First-principles data

PtCu3Al6 (space group P3m1) (+1.2% biaxial strain in the (0001) plane) was studied in EAM (force field), where its total energy per atom referenced to zero strain equals 1.918 meV per atom and its average in-plane stress (tensile positive) equals 1.567 GPa.
Cu2HfSSe2 (space group C2/m) (-2.4% uniaxial strain along [010]) was studied in DFT-PBEsol, where its total energy per atom referenced to zero strain equals 3.620 meV per atom and its stress along the uniaxial loading direction (positive for tension) equals -2.406 GPa.
Cu2Sb-type manganese aluminum germanide (space group P4/nmm) (+1% uniaxial deformation along [100]) was studied in PET-OMat-S (machine-learned potential), where its total energy per atom referenced to zero strain equals 0.493 meV per atom and its stress along the uniaxial loading direction (positive for tension) equals 1.071 GPa.
Within PET-MAD-S 1.6 (machine-learned potential), Mo (molybdenum) (+2.4% uniaxial deformation along [001]) is found to have a total energy per atom referenced to zero strain of 6.869 meV per atom and a stress along the uniaxial loading direction (positive for tension) of 5.865 GPa.
Within DFT-PBEsol, delafossite YCuO₂ (space group R3̄m) (+2.4% isotropic strain within the (101̄0) plane) is found to have a total energy per atom referenced to zero strain of 12.90 meV per atom and an average in-plane stress (tensile positive) of 5.900 GPa.
Within DFT-r2SCAN, CuInSnTeSe3 (space group P1) (+2.4% uniaxial strain along [010]) is found to have a total energy per atom referenced to zero strain of 1.355 meV per atom and a stress along the uniaxial loading direction (positive for tension) of 0.683 GPa.
the Ba-Mg-Zn compound BaMgZn₂ (space group R3m) (-2% uniaxial deformation along [0001]) was studied in DFT-PBEsol (remark: doubtful), where its total energy per atom referenced to zero strain equals 1.373 meV per atom.
Within DFT-PBEsol, HfZrMo4O16 (space group Pm) (-0.8% biaxial strain in the (001) plane) is found to have a total energy per atom referenced to zero strain of 1.140 meV per atom and an average in-plane stress (tensile positive) of -0.973 GPa.